First-principles data

Sr8Ti7O20(O2)2 (P21/c) by r2SCAN+U -> density 4.97 g/cm³, energy above competing phases 19 meV/atom
triclinic AgBi16Zr15O56 (P1, triclinic) by r²SCAN -> density 7.26 g/cm³
orthorhombic Cd2ZnGaSbTe3 (Pmn2_1, orthorhombic) by r2SCAN+rVV10 -> shear modulus 20 GPa, Young's modulus 52 GPa
Be24Hf23Zr2Te24 (Pmm2) by r2SCAN+rVV10 -> calculated band gap 0.00 eV